DFT results

PBEsol + Kubo-Greenwood predicts that chemical (antisite) disorder in Ru2Al3 in No. 139 (long-range order 0.75, with 1 for full order and 0 for random, initialized ferromagnetically, frozen ions, averaged over directions, 1/ρ = 1/ρ↑ + 1/ρ↓) (remark: not checked against measurements; spin mixing could raise it; the true value may be far higher, owing to localization; relaxed without spin) has an electrical resistivity in the T → 0 limit of 291 μΩ·cm. harmonic transition-state theory on optB88-vdW//rev-vdW-DF2 predicts that the reaction Al(N(CH3)2)3* → Al(N(CH3)2)2* + N(CH3)2* on Al/Sc-terminated Al3Sc(111) precovered with 2.5 (Cp) per nm² (periodic surface cell of 2.03 square nanometres) (remark: the same calculation in rev-vdW-DF2 missed its lab check on clean surfaces' barriers; the surface itself rearranges; may be too fast, as any rise to the separated fragments isn't counted) has a log10 of the forward rate constant in s⁻¹ at 200 °C of 5.5, a log10 of the forward rate constant in s⁻¹ at 300 °C of 6.9, a log10 of the forward rate constant in s⁻¹ at 400 °C of 7.9 and a log10 of the unblocked reaction probability per gas-surface encounter at 300 °C (no blocking by the layer) of -3.2. PBEsol on r²SCAN geometries predicts that dissolved In in MoP in P-6m2 (rich limits set by the pure elements or spontaneous vacancies, ignoring other compounds) (remark: the same calculation in r2SCAN missed its lab check; this route is in doubt) has a Q (V_Mo mechanism, equilibrium, Mo-rich, from the most stable site) of 8.34 eV and an activation energy for Mo-vacancy-mediated diffusion at equilibrium under P-rich conditions, referenced to the most stable site of 4.62 eV. PBEsol ΔSCF on r²SCAN+rVV10 geometries gives a surface O atom (bonded to 2 H and Ga; 0.1 Å below the adsorbate-free surface's top heavy atom) beside intact adsorbed MoF6 on OH-covered β-Ga2O3(010) (terminal hydroxyl density 5.8 nm⁻², bridging hydroxyl density 5.8 nm⁻²) (surface concentration Γ = 0.73 nm⁻²) (remark: its lab check passed, but had no case like this; at best metastable, as a reacted form is lower; a bond of the surface opens) an O 1s binding energy (referenced to the vacuum level of the adsorbate-free surface, calibrated to one measured line) of 539.52 eV and an O 1s binding energy shift relative to the substrate peak of 3.75 eV. r²SCAN+rVV10 predicts that an N atom (bonded to N) of intact adsorbed N2 on amorphous HfO2 with 6.7 F per nm² (coverage 0.84 per nm²) (remark: one small patch, and a learned potential made the glass; the surface is metastable, as it has a lower form) has a length of the N–N bond of 1.09 angstrom and a height h above the top non-H atom of the adsorbate-free slab of 0.9 angstrom. RPBE + harmonic transition-state theory on rescaled rev-vdW-DF2 geometries and vibrations gives inward diffusion of N at the Al-terminated (110) surface of the γ phase of TiAl (indices of the four-atom cell, the most weakly bound atom of an adsorbed layer of 4.4 N atoms/nm² (3 per cell), with the others left on the surface, from its most stable site up to 2.15 Å deep to that 2.15 to 5 Å deep) (remark: not checked against measurements; the shallow and deep sites lie at nearly one depth) a base-10 logarithm of the rate constant in s⁻¹ at 200 °C of -8.1, a base-10 logarithm of the rate constant in s⁻¹ at 300 °C of -4.4 and a base-10 logarithm of the rate constant in s⁻¹ at 400 °C of -1.8. RPBE//rev-vdW-DF2 gives the reaction AlH(CH3)* → AlH* + CH3* on Al-terminated NiAl(100) a forward barrier Ea,fwd, referenced to the adsorbed reactant of 0.88 eV. PBEsol gives C diffusion along the coincidence-site-lattice interface between Ir(111) and Ta-terminated WC-structured TaN(0001) (coincidence-site match of 16:13 surface cells, θ = 13.9°, TaN strain 2.7%, 2.7%) (remark: the same calculation in r2SCAN missed its lab check; an idealized interface) an activation energy Q for diffusion parallel to [-101], incl. any defect formation of 2.69 eV, an activation energy Q for diffusion parallel to [1-21], incl. any defect formation of 2.69 eV, an activation energy in the easiest direction minus the bulk value of 0.96 eV and a segregation-corrected activation energy difference, Qgb + E_seg − Q_bulk (easiest direction) of -1.14 eV. r²SCAN+rVV10 predicts that a gain peak (mostly the rock of CH3 bonded to N; the 2nd highest in wavenumber of 3 such) in the infrared difference spectrum (after less before, reacting groups only, field normal to the surface, 20 cm-1 line width) of the step Ti(NMe2)4 → Ti(NMe2)3* + NMe2* on Ru(0001), with a quarter layer of O in hcp hollows (2×2) (1.0 nm² cell) (remark: not checked against measurements; the product may have lower forms) has a gain in integrated IR intensity per cell, taken as that of one line of matching height of 2.3 km/mol. PBEsol on r²SCAN geometries gives Sn migration by the interstitial mechanism in Mo2C in Pbcn (axes a < c < b) (remark: not checked against measurements) a migration barrier Em (∥ [001]) of 0.71 eV, a migration energy for three-dimensional diffusion of 2.09 eV and a formation energy of the highest transition state for Sn migration, referenced to bulk Sn of 8.25 eV. PBE0-D3(BJ)//ωB97X-D3(BJ) predicts that the gas-phase protolysis YCl3 + HI → YCl2I + HCl (remark: the same calculation in ωB97M-V missed its lab check on transition metals' reaction enthalpies) has an enthalpy change of the reaction at 298 K of 5.4 kJ/mol. r²SCAN predicts that an In atom (bonded to 5 O; 2.86 Å from the defect) at interstitial H (charge -1; as H on metal; nearest metals Ga at 1.6 Å, In at 2.1 Å, In at 2.9 Å, Zn at 3.4 Å and Ga at 3.7 Å) in amorphous mixed oxide of indium, gallium and zinc in the atomic proportions 2:1:3 (remark: not checked against measurements; a learned potential made the glass; usually not the lowest form at this charge; includes a lasting rearrangement of the glass; without the cell's charged background, about 0.2 eV higher per unit of positive charge; with the core hole its sign may differ) has an initial-state contribution to the In 1s binding energy shift from the average over In atoms in the defect-free film of 0.30 eV and a defect-induced initial-state shift in the In 1s binding energy of the same atom of -0.26 eV.